Simulation summary

Task: estimate the r²SCAN result for LaMn6Ge6 [P6/mmm].
Answer: net magnetic moment 1.03 μB per atom

Task: estimate the r2SCAN+U result for double perovskite Ba₂MgWO₆.
Answer: net magnetic moment 0.00 μB per atom

Task: estimate the r²SCAN result for Al2Ti7O15 [C2/m].
Answer: shear modulus 95 GPa and Young's modulus 249 GPa

Task: estimate the r2SCAN+U result for LiNi₂O₄ [#212].
Answer: largest atomic moment 1.67 μB, magnetisation 0.00 T and lead of parallel spins over the best other order -2 meV per magnetic atom